Formula & Space group & System & Theory & Remark & Result \\
\hline
amorphous Ta2O5 & - & reaction Ta-O + HF → Ta-F + H-O of one molecule with one Ta-O bond, at one 2.07 Å bond picked as typical, with the attacked Ta bonded to 6 O, and the leaving O to 3 Ta at angles of 106° and 106° to the bond & r2SCAN on r2SCAN+rVV10 geometries & barely checked against measurements; a learned potential made the glass; other bonds change too; probably about 0.2 eV too low, to judge by coupled cluster on molecules; the search is unsure in glasses with a metal; the attacked bond doesn't fully break; a higher saddle may lie on the way & transition state energy E$_{TS}$ (referenced to the free gas and pristine glass) 1.52 eV; energy barrier relative to the most stable pre-reaction complex at the bond 1.60 eV \\
tungsten disilicide (WSi$_2$) & I4/mmm & vacancies created by randomly removing Si atoms, 9% of Si sites, equivalent to 5.8 per 100 total lattice sites & r2SCAN on PBEsol geometries & - & DOS at E$_F$ 0.37 states/(eV atom) \\
BaCu2Sb2 & P4/nmm & - & r2SCAN & - & lattice parameter a 4.692 Å; unit-cell parameter c 10.727 Å \\
H-covered Ru(0001) (θ = 1 ML, fcc sites) & - & surface Ru atom (bonded to 2 H and 9 Ru, and to N of the adsorbate; 0.1 Å above the adsorbate-free surface's top heavy atom; one of 3 alike) beside reacted atomic N (turned into NH (with H from the slab, on Ru)), at a coverage of 0.99/nm² & PBEsol ΔSCF on r2SCAN+rVV10 geometries & other products may be lower & BE(Ru 3d5/2) relative to the Fermi edge with single-line experimental calibration 280.03 eV; ruthenium 3d5/2 core-electron binding energy shift (ΔCEBE) from the same level in the substrate 0.04 eV \\
clean ruthenium (0001) versus OH-terminated amorphous HfO$_2$ (6.7 OH/nm²) & - & initial uptake of tetrakis(dimethylamido)hafnium after the inhibitor acetylacetone (enol) (100 Pa; a full layer wherever it stays), under 10 Pa of precursor & transition-state theory on r2SCAN+rVV10 (no better than guessing on published processes) & this method missed its lab check on sticking probabilities; first steps on ideal surfaces, not a film's selectivity; one patch of a glass that a learned potential made; the limits are for a further step that takes 1 s or no time; this approach missed its lab check on selectivity; uptake on HfO2 may be too low & lower estimate of log10 of the relative uptake rate, Ru(0001) vs. HfO$_2$, at T = 150 °C 6.2; lower estimate of log10 of the relative uptake rate, Ru(0001) vs. HfO$_2$, at T = 250 °C 5.0; lower estimate of log10 of the relative uptake rate, Ru(0001) vs. HfO$_2$, at T = 350 °C 4.2; upper end of the range of log10(rate on Ru(0001) / rate on HfO$_2$) for uptake at 150 °C 13.0; upper end of the range of log10(rate on Ru(0001) / rate on HfO$_2$) for uptake at 250 °C 13.2; upper end of the range of log10(rate on Ru(0001) / rate on HfO$_2$) for uptake at 350 °C 13.0 \\
aqueous Ga-As scission with HCl as the etching species (GaCl$_2$(H$_2$O)-AsH$_2$ cluster for GaAs) & - & 3 extra explicit H2O, [preassociated etchant] = 1 M, via initial coordination of the entering group to the metal & PBE0-D3(BJ)/SMD//B3LYP-D4 & this method missed its lab check; includes the metal's uptake of water; the metal may hold too few waters & ΔG of the reactant complex vs. separated reactants (25 °C) 0.2 kJ/mol; Gibbs free energy of the first transition state (Ga-Cl bond formation) relative to the separated reactants at 25 °C 42.5 kJ/mol; free energy of intermediate 1 (bond not yet cleaved, new ligand other than water bound to the metal) at 25 °C with respect to the separated reactants -24.5 kJ/mol; ΔG of TS2 vs. separated reactants (H transfer, 25 °C) 19.6 kJ/mol; ΔG(separated reactants → Int2) at 25 °C, with the bond still intact and a new ligand other than water on the metal -1.3 kJ/mol; G(product complex) − G(separated reactants) at 25 °C -18.0 kJ/mol \\
gas-phase reaction HfCp(OtBu)3 → HfCp(OH)(OtBu)2 + Me2C=CH2 & - & - & transition-state theory on ωB97M-V//PBE0-D3(BJ) & not checked against measurements & log10 of the first-order rate coefficient at the high-pressure limit, in s⁻¹, at 200 °C -15.2; log10 of the first-order rate coefficient at the high-pressure limit, in s⁻¹, at 300 °C -10.3; log10 of the first-order rate coefficient at the high-pressure limit, in s⁻¹, at 400 °C -6.8 \\
amorphous In-Zn oxide (In:Zn = 1:1) & - & Zn atom (bonded to 3 O; to 4 O without the defect; 3.63 Å from the defect) at an O vacancy holding one H (charge -1; as H on metal; the missing O was bonded to 2 In and 1 Zn; nearest metals In at 1.9 Å, Zn at 2.1 Å, In at 2.2 Å, In at 3.2 Å and Zn at 3.6 Å) & r2SCAN & not checked against measurements; a learned potential made the glass; the structure isn't a minimum in HSE06; it may ionize in a larger cell; metals trap two of the electrons, and in HSE06 such forms are almost never as stable as charge +1; without the cell's charged background, about 0.2 eV higher per unit of positive charge; with the core hole its sign may differ & Zn 1s XPS binding energy shift (initial-state approximation) referenced to the mean of all Zn sites in the defect-free film 0.43 eV; Zn 1s binding energy shift in the initial-state approximation, relative to the same atom without the defect 0.06 eV \\
a 3-atom Co cluster on α-cristobalite SiO2(101) with 4.9 Si-CH3 per nm² & - & lowest form found, unreacted with the surface & PBEsol & the same calculation in r2SCAN+rVV10 missed its lab check; an atom lies within the surface; rests on an intact structure that is metastable against reacting with the surface; the flat form isn't level & energy per atom to break the cluster up completely into isolated adatoms on the surface 2.05 eV; adatom detachment energy (one atom, final state an isolated adatom) 3.10 eV; ΔE per atom relative to bulk metal 3.31 eV; cohesive energy per atom of the adsorbed cluster, including its bonding to the surface, vs. free atoms (positive = bound) 2.51 eV \\
the gas-phase reaction Al(iBu)3 + HF → Al(iBu)2F + isobutane & - & - & transition-state theory on PBE0-D3(BJ) & not checked against measurements; the reactants first form a complex; the barrier from the reactants' complex may be much higher & log10(k′/s⁻¹), with k′ the pseudo-first-order rate constant at 100 Pa co-reactant and 200 °C 6.0; log10(k′/s⁻¹), with k′ the pseudo-first-order rate constant at 100 Pa co-reactant and 300 °C 5.4; log10(k′/s⁻¹), with k′ the pseudo-first-order rate constant at 100 Pa co-reactant and 400 °C 5.1 \\
a-InGaZnO (In:Ga:Zn = 3:1:1) & - & In atom (with a share of the trapped electrons; neighbours O at 2.10, 2.16, 2.27 and 2.47 Å; nearest metal Zn at 2.61 Å; 3.24 Å from the defect) at interstitial H (charge -1; as a hydroxyl; nearest metals In at 2.7 Å, In at 2.8 Å, In at 2.9 Å, In at 3.0 Å and Zn at 3.1 Å) & HSE06 on r2SCAN geometries & such values missed their lab check, which had only other elements; a learned potential made the glass; metals trap two of the electrons, and in HSE06 such forms are almost never as stable as charge +1; includes a lasting rearrangement of the glass & ¹¹⁵In NMR quadrupolar coupling parameter C_Q -428 MHz; quadrupole asymmetry parameter η 0.17 \\
freestanding (101)-oriented tetragonal ZrO$_2$ (P42/nmc) thin film with a thickness of 3 cation layers & - & hkl in the 3.6 × 3.6 × 5.2 Å cell setting, O → 2 F substitution at a coverage of 4 per 45 Å² on each surface & r2SCAN+rVV10 & not checked against measurements; it may have no barrier to the lower form; only metastable; the k-mesh can miss a band edge & ionization energy averaged over both surfaces 10.29 eV; electron affinity referenced to the mean vacuum level of the two surfaces 5.40 eV; calculated E$_g$ (counting any surface states) 4.89 eV \\
gas-phase reaction ZnI → Zn + I & - & - & a collision-limit estimate on ωB97M(2)//PBE0-D3(BJ) & not checked against measurements & log10 of the upper-bound first-order rate constant (s⁻¹) in the high-pressure limit at 200 °C 2.1; log10 of the upper-bound first-order rate constant (s⁻¹) in the high-pressure limit at 300 °C 4.2; log10 of the upper-bound first-order rate constant (s⁻¹) in the high-pressure limit at 400 °C 5.6 \\
SiHCl$_3$···SiH$_2$ reactant complex on the gas-phase insertion pathway to SiH$_2$ClSiHCl$_2$ & - & singlet state & ωB97X-D3(BJ) & - & entropy with respect to the infinitely separated reactants (298 K, 1 bar) -131.0 J/(mol K); Hirshfeld fragment charge (first reactant) 0.18 e \\
reaction CH$_3$* → CH$_2$* + H* on Ru/Si-terminated CsCl-type RuSi(110) & - & - & rev-vdW-DF2 & this method missed its lab check & transition-state energy relative to the adsorbed reactant 0.70 eV \\
bixbyite yttrium oxide & - & Be$_{Y}$ center, substitutional site 8a, coordination number 6 with O ligands, mean bond length at the site 2.28 Å & HSE06 & this charge state isn't settled & nearest-neighbour Be–O distance, charge state +3 1.63 Å; displacement of Be from the lattice site in charge state +3 0.93 Å; nearest-neighbour Be–O distance, charge state +2 1.64 Å; displacement of Be from the lattice site in charge state +2 0.90 Å; nearest-neighbour Be–O distance, charge state +1 1.71 Å; displacement of Be from the lattice site in charge state +1 0.73 Å \\